| Compound | Symmetry | Case | Functional | Remark | Result | lab value |
|---|---|---|---|---|---|---|
| Ge₅HfN₈ | I4̄ | - | HSE06@PBE | - | calculated E_g 2.76 eV | - |
| Sn₆Mn₆Hf | P6/mmm | - | LDA | - | net spin moment 1.01 Bohr magnetons per atom | - |
| InSc₃YN₅ | R3m | - | PBEsol | - | lattice constant a 3.255 Å; cell parameter along the c axis 39.49 Å; mass density 5.618 g/cm³; mean nearest-neighbor separation 2.274 Å | - |
| GeSi₂O₆ | C2 | +1.5% (001) biaxial strain | PBE | - | lattice constant a 8.939 Å; b-axis length 5.080 Å; cell parameter along the c axis 5.543 Å; mass density 2.966 g/cm³; mean nearest-neighbor separation 1.645 Å; shortest Si–X distance (X in the first shell) 1.628 Å | - |
| PtTiS₂Se₂ | P2/m | - | PBE+D3(BJ) | - | E_f -0.75 eV per atom | - |
| Ge₇Sn | P3m1 | - | PBE | doubtful: it includes the strain energy of another functional's geometry | E_f 0.05 eV per atom | - |
| H₄FePtO₄ | P2/m | in the H₄FeNiO₄ lattice | LDA | - | calculated E_g 0.00 eV | - |
| TaCu5 | P6322 | - | PBE | doubtful: the average over energy may be far from the value at the Fermi level itself, and can even change the other way | N(E) within ~0.4 eV of E_F 0.564 states/eV per atom | - |
| HfZrO4 | P-4m2 | +0.5% biaxial strain in the (001) plane | PBEsol | - | atomic volume 11.0 Å³/atom | - |
| RuNaBa₂O₆ | Fm3̄m | - | SevenNet-0 (machine-learned potential) | - | G_VRH 35.17 GPa; E_VRH 91.51 GPa; elastic stiffness c11 123.6 GPa; elastic stiffness c12 53.02 GPa; elastic stiffness c44 35.09 GPa; Poisson's ratio from the Hill-averaged bulk and shear moduli 0.301 | - |
| MnFe3Pd2Pt2 | P4mm | -1.2% uniaxial strain along [001] | PBE | - | calculated E_g 0.00 eV | - |
| PtO₂ | - | ultrathin sheet, biaxially strained in plane by +0.8% | PBEsol | - | valence band maximum below the vacuum level 6.91 eV | - |
| ZrSe2 | P42/nmc | - | MACE-MPA-0 (machine-learned potential) | - | E_f -1.06 eV per atom | - |
| MgRuO3 | R-3 | - | SevenNet-l3i5 (machine-learned potential) | - | G_VRH 45.80 GPa; E_VRH 125.0 GPa; elastic stiffness c11 210.7 GPa; elastic stiffness c12 139.0 GPa; elastic stiffness c13 122.9 GPa; elastic stiffness c33 195.7 GPa | - |
| PdPt₈Fe₇ | Cmmm | - | AM05 | - | N(E) within ~0.4 eV of E_F 0.821 states/eV per atom; spin polarization near E_F -32.94 %; largest atomic spin magnetic moment 3.000 μB | - |
| TiMoHf2 | Fm-3m | - | PBE | doubtful | net spin moment 0.43 Bohr magnetons per atom | - |
| delta-NbN | - | - | r2SCAN+rVV10 | - | average band velocity magnitude at E_F 9.070 10⁵ m/s | - |
| TiSc₆Te₂ | P6̄2m | - | MACE-MPA-0 (machine-learned potential) | - | elastic stiffness c44 41.22 GPa; Poisson's ratio from the Hill-averaged bulk and shear moduli 0.302; longitudinal wave velocity of the polycrystalline aggregate 4.356 km s⁻¹; polycrystalline shear wave velocity 2.320 km s⁻¹; Debye temperature derived from elastic moduli 270.1 K | - |
| MoRe₂CrO₁₂ | P4mm | - | PBEsol | - | N(E) within ~0.4 eV of E_F 0.232 states/eV per atom | - |
| ZnMgO₂ | R3̄m | - | PBEsol | - | atomic volume 9.5 Å³/atom | - |
| ZnMnCl₂Br₂ | C2/m | in the MnNiCl₂Br₂ lattice | LDA | - | net spin moment 0.83 Bohr magnetons per atom | - |
| B2 AlPt | - | - | PBE | - | mass density 12.51 g/cm³; mean nearest-neighbor separation 2.675 Å; lattice constant a 3.089 Å; average distance from the Pt site to its 8 nearest neighbors 2.675 Å | AlPt (P213): density = 12.8 g/cm³ (X-ray) |
| Sr2SiCO6 | R32 | +3% biaxial strain in the (0001) plane, other dimensions held | PBE | - | min. optical phonon freq. at Γ (imag. as negative) 100.6 cm-1 | - |
| Ge₉Si | I4̄m2 | strained +0.75% in shear between [100] and [001] | PBEsol | - | mean nearest-neighbor separation 2.437 Å; shortest Ge–X distance (X in the first shell) 2.412 Å; maximum distance from Ge to its first-shell neighbors 2.459 Å | - |
| Sn₂N₂ClBr | - | ultrathin sheet | PBE | - | calculated E_g 0.98 eV | - |
| Al2TeSe | R3m | - | PET-OMAD-S+D3(BJ) (machine-learned potential) | without LO-TO splitting | highest-frequency Γ mode without LO–TO splitting 442 cm-1 | - |
| Zn₅MnO₆ | P3m1 | -1.5% [112̄0] uniaxial strain | PBE | - | avg. transverse strain ε_T 0.535 % | - |
| Al₃InSc₄N₈ | C2/m | - | PET-OMat-S (machine-learned potential) | - | E_f -1.34 eV per atom | - |
| Al₃Zr₁₀P₃ | P6̄2m | - | r²SCAN | - | N(E) within ~0.4 eV of E_F 0.517 states/eV per atom | - |
| H₁₂CrP₄Cl₂I | C2/m | - | PBEsol | doubtful | electron effective mass m* 1.35 mₑ | - |
| InLiO | C2/m | - | PBE | - | N(E) within ~0.4 eV of E_F 0.135 states/eV per atom | - |
| tetragonal PbTiO3 | P4mm | - | PBE+U | doubtful | electron effective mass m* 1.09 mₑ | - |